Simulation summary

At the MS-PBEl level, TaWRu4Ir2 in C2/m shows an E_form of -0.3 eV atom⁻¹.
According to r²SCAN+rVV10, RuCu3Al2 in #65 has an E_form of -0.2 eV atom⁻¹.
According to DFT (PBEsol), Pb3HgTe4 in #6 has an E_form of -0.2 eV atom⁻¹.
According to DFT (PBEsol), Sc3Ag2Zn in #123 has an E_form of -0.3 eV atom⁻¹.